DFT results

The reaction Ga(OiPr)3* + 3 H* (on O) → Ga vacancy holding 3 H + Ga(OiPr)3(g) at a top Ga atom (originally bonded to 3 O) on clean (010) facet of β-Ga2O3 (1.37 nm² cell) was studied in RPBE//r2SCAN+rVV10 (remark: not checked against measurements; the surface is metastable, as it has a lower form), where its energy change on desorption of the etch product equals 1.72 eV.
The Co interstitial (Co_i) in ordered AlSb0.5As0.5 [P-4m2, no. 115] (an ordered alloy) was studied in HSE06 (remark: a lower state may be missing; a further charge may be stable; this method missed its lab check), where its maximum stable charge state equals 1 e and its lower limit of the stable charge states equals 0.00 e.
Within r2SCAN+rVV10, one Si atom on a suspended h-BN monolayer with a N-centred tetravacancy (the N and its three nearest neighbours removed) (where it lands) (remark: bonds of the sheet break open) is found to have a computed HOMO–LUMO gap at the Γ point in a periodic sheet of 68 atoms of 1.30 eV.
Be-doped antipolar orthorhombic Pbca ZrO2 with 3.12% Be on the cation sites and 1.56% charge-compensating O vacancies on the O sites (clamped to the polar phase's (001) plane at -2% biaxial strain, in its own lowest orientation, one quasi-random Zr31BeO63 cell) was studied in HSE06 on r2SCAN+rVV10 geometries (remark: not checked against measurements), where its highest occupied state relative to that of the polar Pca2_1 film (anion alignment) equals -0.07 eV and its anion-aligned conduction band edge, with the polar Pca21 film's conduction band edge as zero equals 0.05 eV.